- one Mg atom filling a monovacancy 4.5 Å beneath the Ti(0001) surface: rev-vdW-DF2 (remark: magnetic, but relaxed without spin) h_Mg above the clean-surface top atomic plane -4.46 Å, deviation of the magnesium atom from the regular lattice position 0.06 Å, d_min(Mg–Ti) 2.91 Å, net Bader charge of Mg 1.30 e, maximum host-atom displacement 0.08 Å